Simulation summary

Al5 Fe6 Mn1 (Cmmm), -3% biaxial strain parallel to (001); DFT (PBEsol); lattice constant a: 3.880 Å; lattice constant b: 11.64 Å; lattice constant c: 5.830 Å; density: 6.623 g/cm³; mean distance to the nearest neighbour: 2.406 Å; shortest distance from Mn to its first shell of neighbours: 2.397 Å
C1 Cl2 F3 I1 (Cmce); r²SCAN+D3(BJ) (remark: doubtful); mean electron mass: 3.36 electron masses
Cu2 S2 Te1 Ti1 (Imm2); MACE-MPA-0 (machine-learned potential) (remark: without LO-TO splitting); top optical phonon: 365 cm⁻¹
Ge2 Pd1 Ru1 Si2 (R$\bar{3}$m), at the lattice parameters of RuNiGe$_2$Si$_2$; HSE06 hybrid DFT; calculated band gap: 0.00 eV
PSnF7 (P-1); HSE06 hybrid DFT; calculated band gap: 6.30 eV
Al3 Ni1 Pd2 Zr3 (P$\bar{6}$2m), ε_[11$\bar{2}$0] = +1%, uniaxial; WC+SOC; density of states within about 0.2 eV of the Fermi level: 0.474 states/eV per atom
Hg5 Se4 Te4 Zn3 (Cm), ordering with Cm symmetry, 58% of pairs unlike; revTPSS (remark: doubtful: it includes the strain energy of another functional's geometry); energy of formation: -0.23 eV per atom
Cd2 Hg2 Mg1 S5 (C2/m); r2SCAN meta-GGA; volume: 20.2 Å³ per atom
B4 Fe1 Pd3 (Pmm2); MACE-MPA-0 (machine-learned potential); shear modulus (Hill average): 73.24 GPa; Young's modulus (Hill average): 197.7 GPa; Poisson's ratio (Hill average): 0.350; longitudinal speed of sound in a polycrystal: 6.015 km/s; transverse speed of sound in a polycrystal: 2.892 km/s; elastic Debye temperature: 450.6 K
lanthanum pentanickel (P6/mmm), at the lattice parameters of PuNi$_5$; DFT-LDA; net moment: 0.00 μB per atom
CdMg4S2Se3 (I-4m2); PET-OMat-S (machine-learned potential); energy of formation: -1.18 eV per atom
Ag1 F7 In2 (R$\bar{3}$m); vdW-DF-cx; energy of formation: -2.23 eV per atom
Cl4 H2 Si2 (P2$_1$/c); r²SCAN+D3(BJ); lowest optical phonon at the zone centre (negative if imaginary): 31.85 cm⁻¹
Fe4 Ta5 W1 (P4/mmm), under 3 GPa; DFT (PBEsol); net moment: 0.30 μB per atom
C1 Hf4 N1 O2 (P4/mmm); MACE-MPA-0 (machine-learned potential) (remark: without LO-TO splitting); top optical phonon: 509 cm⁻¹
Hf1 Ni7 (P$\bar{6}$m2), applied [1$\bar{1}$00]–[0001] shear of +3.6%; MACE-MPA-0 (machine-learned potential); energy relative to the unstrained cell: 2.657 meV/atom; shear stress: 1.963 GPa
Ag4 Pd5 (I4/mmm); PBEsol+DMFT; calculated band gap: 0.00 eV
C$_{10}$H$_{18}$Br$_2$N$_4$S$_2$Sn (P$\bar{1}$); GAM (remark: doubtful: it includes the strain energy of another functional's geometry); energy of formation: -0.21 eV per atom
Rh4Ni3 (Cm), at 7.5 GPa; optPBE-vdW; density of states within about 0.2 eV of the Fermi level: 1.613 states/eV per atom; spin polarisation near the Fermi level: -9.76 %; largest spin moment on one atom: 0.488 μB
Au6 In5 (C2/m); r²SCAN+SOC; density of states within about 0.4 eV of the Fermi level: 0.324 states/eV per atom
Nb4 P5 (I4/m), +1% (001) biaxial strain, out-of-plane dimension fixed; GAM; calculated band gap: 0.00 eV
Ca1 Mo2 O8 Sr1 (I$\bar{4}$); SCAN; onset of strong absorption (10 per μm): 4.347 eV; reflectance at 589 nm: 13.92 %; refractive index at 589 nm: 2.190; extinction coefficient at 589 nm: 0.000; refractive index at 193 nm: 2.101; extinction coefficient at 193 nm: 0.640
Al2 Co1 Cu6 Rh3 (Cm); r²SCAN+rVV10; net moment: 0.23 μB per atom
Ga1 Mo4 Se4 Te4 (F$\bar{4}$3m); DFT-LDA (remark: doubtful: it includes the strain energy of another functional's geometry); energy of formation: -0.49 eV per atom